Computed values

Task: estimate the hybrid DFT (HSE06) result for In on Hf's site in monoclinic HfO2 (space group P21/c) (net spin 2 μB at charge +1 and 1 μB at charge 0) (remark: the same atoms are lower as another defect; such values missed their lab check).
Answer: effective phonon energy (charge +1, along the +1/0 configuration coordinate) 25 meV, relaxation energy (charge 0, from the geometry of charge +1) 1.18 eV, Huang Rhys factor (charge 0, from the geometry of charge +1) 35, effective phonon energy (charge 0, along the +1/0 configuration coordinate) 28 meV and emission width at 0 K (electron capture at charge +1) 0.50 eV